an O vacancy near the interface of amorphous La2O3 on amorphous HfO2 (5.2 Å into the amorphous HfO2 from interface 2, at a site bonded to 3 Hf) was studied in HSE06 (remark: one site in one model; this method missed its lab check), where its 177Hf isotropic hyperfine interaction at the main spin-bearing atom, charge state -2 equals 55.4 MHz.